Simulation summary

At the optB88-vdW//rev-vdW-DF2 level, the reaction Ni(iPr-amd)2(g) + Al(CH3)3(g) → NiAl(s) + HiPr-amd(g) + CH3CHCH2(g) + 5/3 CH3CCH(g) + CH3CN(g) + HCN(g) + 25/6 H2(g) (HiPr-amd: N,N'-diisopropylacetamidine, iPr-amd: N,N'-diisopropylacetamidinate) (remark: this method missed its lab check, putting depositions too far uphill) shows an electronic energy change of the reaction, ΔE of 5.97 eV, a reaction free energy at 200 °C with each gas at 1 bar of -0.53 eV, a reaction free energy at 300 °C with each gas at 1 bar of -1.65 eV and a reaction free energy at 400 °C with each gas at 1 bar of -2.77 eV. According to RPBE//r2SCAN+rVV10, the etch step *Al + *OH + HCl(g) → *Al-Cl + H2O(g) (HCl turning OH into H2O; once the site has reacted with 1 HCl) on adsorbate-free (1-102) surface of alpha-phase Al2O3 (computational cell spanning 1.22 nm² in the surface plane) (remark: not checked against measurements; a higher saddle may lie on the way; the saddle covers only a later part of the step; the saddle covers only part of the step) has an Ea,rev (from adsorbed products) of 0.62 eV. According to HSE06 hybrid DFT, the point defect O_{i} in HZO (Pc) (total magnetization (μB): 1 for q = -1, 0 for q = -2) (remark: one charge is never the lowest (negative U); such values missed their lab check) has a reorganisation energy λ for q = -1, starting at the q = -2 equilibrium geometry of 1.46 eV, a SHR in charge state -1, from the geometry of charge state -2 of 43, a 1D effective phonon energy ħΩ, charge -1, -1/-2 CCD of 30 meV, a reorganisation energy λ for q = -2, starting at the q = -1 equilibrium geometry of 1.85 eV, a SHR in charge state -2, from the geometry of charge state -1 of 47 and a 1D effective phonon energy ħΩ, charge -2, -1/-2 CCD of 36 meV. According to LAK on r2SCAN geometries, an O atom (bonded to 3 In and 1 Zn; 3.31 Å from the defect) at an O vacancy with one H 2.5 Å away (charge -1; as H on metal; the missing O was bonded to 1 In and 3 Zn; the metals nearest to the vacant site are Zn at 1.5 Å, Zn at 1.7 Å, In at 2.1 Å, Zn at 2.1 Å and Zn at 3.1 Å) in non-crystalline In-Zn oxide of metal composition In:Zn = 1:3 (remark: such values missed their lab check; a learned potential made the glass; it may ionize in a larger cell; metals trap two of the electrons, and in HSE06 such forms are almost never as stable as charge +1) has a nuclear quadrupole coupling constant C_Q of ¹⁷O of -1.41 MHz. At the harmonic transition-state theory on rev-vdW-DF2 level, the reaction Hf(CH3O)(MeCp)2(CH3)* → Hf(CH3O)(MeCp)2(CH2)* + H* on Si-terminated HfSi(210) (axes b < c < a) (remark: this method missed its lab check on barriers) shows a log10 of the forward rate constant in s⁻¹ at 200 °C of 0.8, a log10 of the forward rate constant in s⁻¹ at 300 °C of 3.0, a log10 of the forward rate constant in s⁻¹ at 400 °C of 4.5, a base-10 logarithm of the per-site reverse rate constant in s⁻¹ at 300 °C and unit coverages of -1.6 and a base-10 logarithm of the reactive sticking coefficient at 300 °C of -2.4. According to r2SCAN on HSE06 geometries, the H_{i}-Sc_{Hf} associate in baddeleyite-type hafnium oxide (charge +1, spin 1/2, about C1 symmetry, nucleus: Sc with 7 O at 2.10 to 2.27 Å and 1 H at 2.27 Å, part of the defect, 2.27 Å from the atom with the most spin) (remark: transition-metal guests' couplings missed their lab check) has an a_iso(⁴⁵Sc) of -11.1 MHz and a (A∥ − a_iso)/2 for the ⁴⁵Sc nucleus of -0.19 MHz. At the r2SCAN meta-GGA level, Cd migration by the vacancy mechanism in TiC (Fm-3m) (on Ti's site, paired with a vacancy of Ti) (remark: not checked against measurements; a lower path may be missing; activation energies built on it missed their lab check) shows an activation energy for migration in three dimensions of 4.76 eV and a highest transition-state energy among the impurity hops, referenced to the ground-state impurity–vacancy complex of 4.53 eV. At the r2SCAN-D4//ωB97X-D3(BJ) level, the gas-phase protolysis Hf(N(CH3)2)3Cp + N2H4 → Hf(N(CH3)2)2(NH2NH)Cp + HN(CH3)2 (remark: the same calculation in ωB97M-V missed its lab check on transition metals' reaction enthalpies) shows an enthalpy change of the reaction at 298 K of -24.8 kJ/mol. According to r2SCAN meta-GGA, nitrogen on the oxygen site near the interface of a-SiO2 on a-InGaZnO4 (1.3 Å deep in a-InGaZnO4, measured from interface 1) (remark: one site in one model; a metastable level in HSE06; the glass itself may hold the carrier; includes a wider rearrangement of the stack; an unsure charge correction; its depth differs with its charge; the same calculation in HSE06 missed its lab check) has a Fermi level above the amorphous InGaZnO4 VBM at which charge states +7 and +6 have equal formation energy of 1.05 eV, a Fermi level above the amorphous InGaZnO4 VBM at which charge states +4 and +3 have equal formation energy of 0.90 eV and a Fermi level above the amorphous InGaZnO4 VBM at which charge states +2 and +1 have equal formation energy of 1.43 eV. At the r2SCAN+rVV10 level, a Br atom (in Br3Ti; bonded to Ti, and to 3 Ru of the surface) of reacted TiBr4 (split into Br3Ti (on O and Ru) and Br (on Ru)) on Ru(0001), with a quarter layer of O in hcp hollows (2×2) (coverage 0.99 per nm²) (remark: other products may be lower) shows a bromine–titanium bond length of 2.75 Å, a smallest r(Br–Ru) to a substrate atom of 2.60 Å, a distance from Br to the farthest surface Ru atom bonded to it of 2.83 Å and a z − z(top heavy atom of the adsorbate-free surface) of 1.0 Å. According to PBEsol ΔSCF on r2SCAN+rVV10 geometries, a surface Si atom (bonded to 3 Si, and to Si of the adsorbate; 1.7 Å below the adsorbate-free surface's top heavy atom) beside reacted Si2H6 (split into H5NSi (with NH2 from the slab, with no bond to the surface) and SiH3 (on Si)) on Si(100)-(2×1), with one NH2 and one H on each dimer, and every NH2 on the same side of the row (coverage 0.85 per nm²) (remark: its lab check passed, but had no case like this; other products may be lower) has a Si 2p3/2 core ionization energy (relative to the vacuum level of the surface with no adsorbate, calibrated using one experimental peak) of 103.54 eV and a ΔBE(Si 2p3/2) vs. the substrate peak of 0.15 eV. At the r2SCAN meta-GGA level, an O atom (bonded to 1 In and 3 Zn; 3.58 Å from the defect) at interstitial H (charge -1; as H on metal; nearest metals Zn at 1.9 Å, In at 1.9 Å, Zn at 2.2 Å, Zn at 2.5 Å and Zn at 3.2 Å) in amorphous In-Ga-Zn oxide (In:Ga:Zn = 1:1:4) (remark: such values missed their lab check; a learned potential made the glass; usually not the lowest form at this charge; includes a lasting rearrangement of the glass; the sign means little, as η is near 1) shows a nuclear quadrupole coupling constant C_Q of ¹⁷O of 2.51 MHz and an electric field gradient asymmetry parameter of 0.99. According to LAK on r2SCAN geometries, an In atom (bonded to 5 O; 3.07 Å from the defect) (the lower in coupling of 2 such) at interstitial H (charge -1; as H on metal; nearest metals Ga at 1.7 Å, Ga at 2.0 Å, In at 3.1 Å, In at 3.1 Å and In at 3.3 Å) in amorphous In-Ga oxide (In:Ga = 1:1) (remark: such values missed their lab check, which had only other elements; a learned potential made the glass; usually not the lowest form at this charge) has a QCC C_Q for In-115 of -260 MHz. According to r2SCAN + T-matrix, Mo on Si's site in 4H-SiC (P63mc) (4H polytype, quasi-cubic (k) Si site, neutral, 2 unpaired electrons) (remark: not checked against measurements; leaves out scattering by the defect's spin or reorientation) has a lowest phonon scattering resonance frequency (sharp or broad) from phase-shift analysis of 3.8 THz. At the r2SCAN+rVV10 level, single Y atom on unsupported 1H-phase MoTe2 monolayer with one Mo atom removed (remark: this method missed its lab check) shows an E_sheet + E_free atom − E_sheet+atom at the most stable site of 8.93 eV, an ETS − E_free atom for penetration through the sheet of -4.29 eV, an energy at the most stable site relative to bulk Y of -4.59 eV, an energy relative to bulk Y at the transition state for passing through of 0.05 eV, an energy change from an adatom on the pristine sheet to the most stable site of -6.91 eV and a transition-state energy for passing through the sheet, relative to an adatom on the pristine sheet of -2.27 eV. According to PBEsol ΔSCF on HSE06 geometries, an O atom (bonded to 2 Si at 1.61 to 1.64 Å with an angle of 141°; 4.1 Å from the defect's centre; 0.8 Å into the amorphous SiO2 from the Si0.75Ge0.25/SiO2 interface at the channel's lower face) at a Si dangling bond (backed by two Ge and one Si) with added Cl (charge 0; 0.1 Å into the Si0.75Ge0.25 from the Si0.75Ge0.25/SiO2 interface at the channel's lower face) in a stack of HfO2/SiO2/Si0.75Ge0.25(001) (channel strained to Si) (remark: atoms' shifts narrowly missed their lab check; one small model of the interface; the alloy is an ordered stand-in) has an O 1s BE shift vs. the mean BE inside defect-free a-SiO2 on the channel's top surface of -0.63 eV, an initial-state term of the O 1s binding-energy shift relative to the average line in the amorphous SiO2 on the channel's top face without the defect of -0.01 eV and a screening part of the O 1s core-level binding-energy shift vs. the average line in defect-free a-SiO2 on the channel's upper face of -0.62 eV.